Within DFT-PBEsol, ScKC2O6 (R-3, no. 148) is found to have a modulus of rigidity (Hill average) of 24.48 GPa, an isotropic Young's modulus in the Voigt–Reuss–Hill (VRH) scheme of 62.80 GPa, an elastic tensor component C11 of 137.3 GPa, an elastic tensor component C12 of 34.34 GPa and an elastic tensor component C13 of 32.82 GPa.

Within DFT (LDA), PtN2O2 (R-3m) (remark: doubtful: it relaxed to a cell whose proportions differ from the given one's by over 8%) is found to have a modulus of rigidity (Hill average) of 21.56 GPa, an isotropic Young's modulus in the Voigt–Reuss–Hill (VRH) scheme of 57.76 GPa, an elastic tensor component C11 of 233.6 GPa, an elastic tensor component C12 of 70.89 GPa, an elastic tensor component C13 of 23.66 GPa and an elastic tensor component C33 of 39.06 GPa.

TiZnAg2S3Te (Cm, no. 8) was studied in DFT-PBEsol, where its modulus of rigidity (Hill average) equals 13.29 GPa, its isotropic Young's modulus in the Voigt–Reuss–Hill (VRH) scheme equals 37.04 GPa, its Poisson's ratio (Voigt–Reuss–Hill average) equals 0.394, its longitudinal wave velocity of the polycrystalline aggregate equals 3.875 km/s and its transverse sound velocity vt of the polycrystalline aggregate equals 1.621 km/s.

Cs2POF5 (I4mm, no. 107) was studied in SevenNet-l3i5 (machine-learned potential), where its modulus of rigidity (Hill average) equals 5.94 GPa, its isotropic Young's modulus in the Voigt–Reuss–Hill (VRH) scheme equals 15.86 GPa, its elastic tensor component C11 equals 23.36 GPa, its elastic tensor component C12 equals 12.62 GPa, its elastic tensor component C13 equals 11.83 GPa and its elastic tensor component C33 equals 24.86 GPa.

WPdP2 (P63/mmc, no. 194) was studied in PET-OMat-S (machine-learned potential), where its modulus of rigidity (Hill average) equals 62.05 GPa, its isotropic Young's modulus in the Voigt–Reuss–Hill (VRH) scheme equals 165.6 GPa, its elastic tensor component C11 equals 222.3 GPa, its elastic tensor component C12 equals 118.3 GPa, its elastic tensor component C13 equals 138.7 GPa and its elastic tensor component C33 equals 277.6 GPa.

Ge2SO3 (Cm) was studied in rVV10, where its modulus of rigidity (Hill average) equals 28.85 GPa, its isotropic Young's modulus in the Voigt–Reuss–Hill (VRH) scheme equals 73.80 GPa, its maximum zone-centre vibrational frequency of the computational cell equals 570.5 cm-1, its ΔE_mix vs. P63mc GeS2 and P63mc GeO2 equals 107.3 meV atom⁻¹ and its Poisson's ratio (Voigt–Reuss–Hill average) equals 0.279.

Within MACE-MPA-0 (machine-learned potential), BaCu2Si2N (I4/mmm) is found to have a modulus of rigidity (Hill average) of 41.87 GPa, an isotropic Young's modulus in the Voigt–Reuss–Hill (VRH) scheme of 107.1 GPa, an elastic tensor component C11 of 134.7 GPa, an elastic tensor component C12 of 26.46 GPa, an elastic tensor component C13 of 60.40 GPa and an elastic tensor component C33 of 189.4 GPa.

Cd3MgSe4 (P-43m, no. 215) was studied in PET-OMAD-S (machine-learned potential), where its modulus of rigidity (Hill average) equals 13.98 GPa, its isotropic Young's modulus in the Voigt–Reuss–Hill (VRH) scheme equals 38.31 GPa, its elastic tensor component C11 equals 59.73 GPa, its elastic tensor component C12 equals 43.83 GPa, its elastic tensor component C44 equals 20.40 GPa and its Poisson's ratio (Voigt–Reuss–Hill average) equals 0.370.